Simulation summary

According to DFT (r2SCAN), NbMoAl6 (space group P4/mmm, tetragonal) has a formation energy per atom of -0.40 eV/atom.

At the DFT (r2SCAN) level, La6AtO12 (space group R-3, rhombohedral) shows a formation energy per atom of -3.07 eV/atom.

At the r2SCAN+rVV10 level, C9H10BF4NO2 (space group P-1) shows a formation energy per atom of -0.81 eV/atom.

At the DFT (r2SCAN) level, Nb4CuSi (space group P4/mcc, tetragonal) shows a formation energy per atom of -0.28 eV/atom.

According to DFT (r2SCAN), BaBePuN3 (space group P2_1/m, monoclinic) has a formation energy per atom of -1.14 eV/atom.

At the r2SCAN+rVV10 level, Tl2CuVS4 (space group Fddd, orthorhombic) shows a formation energy per atom of -0.72 eV/atom.

According to DFT (r2SCAN), ScCo4Ru (space group F-43m, cubic) has a formation energy per atom of -0.14 eV/atom.

At the r2SCAN+rVV10 level, Nb3SbTe3 (space group P6_3/m, hexagonal) shows a formation energy per atom of -0.50 eV/atom.

At the r2SCAN+rVV10 level, CsAgPaSe3 (space group Cmcm, orthorhombic) shows a formation energy per atom of -1.36 eV/atom.

At the DFT (r2SCAN) level, Ca2MnIr3Ga4 (space group P-4m2, tetragonal) shows a formation energy per atom of -0.59 eV/atom.

According to DFT (r2SCAN), Sb2(SO4)3 (space group P2_1/c, monoclinic) has a formation energy per atom of -1.38 eV/atom. When it is measured, the formation enthalpy is -2402 kJ/mol (298 K).

At the DFT (r2SCAN) level, La3Rh4In7 (space group C2/m, monoclinic) shows a formation energy per atom of -0.68 eV/atom.

According to r2SCAN+rVV10, La4MnSe7 (space group Cm, monoclinic) has a formation energy per atom of -2.05 eV/atom.

At the DFT (r2SCAN) level, La2Ni3AuAs4 (space group P-4m2, tetragonal) shows a formation energy per atom of -0.85 eV/atom.

According to DFT (r2SCAN), Sr2Au2In (space group P4/mbm, tetragonal) has a formation energy per atom of -0.73 eV/atom.

At the DFT (r2SCAN) level, LaNiAuAl2 (space group P4/nmm) shows a formation energy per atom of -0.69 eV/atom.

According to DFT (r2SCAN), KTa(AsO4)2 (space group C2/m, monoclinic) has a formation energy per atom of -1.99 eV/atom.

According to DFT (r2SCAN), Ti5B2Bi (space group I4/mcm, tetragonal) has a formation energy per atom of -0.45 eV/atom.

According to DFT (r2SCAN), Sc4MgFe (space group F-43m, cubic) has a formation energy per atom of 0.04 eV/atom.

According to DFT (r2SCAN), La2MgAg4Al3 (space group P-4m2, tetragonal) has a formation energy per atom of -0.34 eV/atom.

According to r2SCAN+rVV10, BaEuMgBi2 (space group Cmc2_1, orthorhombic) has a formation energy per atom of -1.01 eV/atom.

According to r2SCAN+U, ZnCo2F6 (space group P-31m, trigonal) has a formation energy per atom of -2.41 eV/atom.

According to DFT (r2SCAN), Sc2Nb3Ge4 (space group P2_1/c, monoclinic) has a formation energy per atom of -0.78 eV/atom.

According to DFT (r2SCAN), Ti2(PO4)2(SeO4) (space group Cc, monoclinic) has a formation energy per atom of -2.31 eV/atom.